{"compound": "gaseous ScCp2(SH)", "system": "name: bis(cyclopentadienyl)(sulfanyl)scandium", "method": "B2GP-PLYP-D3(BJ)//ωB97X-D3(BJ)", "remark": "not checked against measurements", "VIE [eV]": 8.44, "ionization energy (adiabatic) [eV]": 7.79, "electron affinity (vertical) [eV]": 0.20, "adiabatic electron affinity [eV]": 0.44, "vertical detachment energy of the anion [eV]": 0.45}
{"compound": "monoclinic ZrO2", "space_group": "P21/c", "system": "Ge on Zr's site next to Si on Zr's site, charge -1, spin 1/2, about C1 symmetry, nucleus: Si with 4 O at 1.65 to 1.71 Å, part of the defect, 3.95 Å from the atom with the most spin", "method": "PBEsol on HSE06 geometries", "remark": "this charge is never the stable one; the isotropic part lacks core polarization", "isotropic hyperfine constant a(²⁹Si) [MHz]": -3.59, "anisotropic part b of the silicon-29 hyperfine interaction (where A∥ = a + 2b) [MHz]": 0.23}
{"compound": "single Pt adatom at a close-packed step of Al(100)", "method": "transition-state theory on RPBE with r2SCAN+rVV10's prefactor", "remark": "the same calculation in r2SCAN+rVV10 missed its lab check on barriers", "step-down hop rate per path at 25 °C [s⁻¹]": 2.7e-15, "step-down hop rate per path at 100 °C [s⁻¹]": 7.6e-10, "step-down hop rate per path at 250 °C [s⁻¹]": 0.0012, "step-down hop rate per path at 400 °C [s⁻¹]": 3.3}
{"compound": "HfZrO4", "space_group": "Pc", "system": "vacancy of O next to a vacancy of O, on the O site with 2 Hf + 1 Zr neighbours at a mean 2.11 Å and the O site with 2 Hf + 2 Zr neighbours at a mean 2.19 Å, net spin 0 μB at charge +2 and 1 μB at charge +1", "method": "HSE06", "remark": "the host also self-traps holes; such barriers missed their lab check, and real ones can be far lower", "Marcus activation energy for hole capture by the defect in charge state +1 [eV]": 1.48}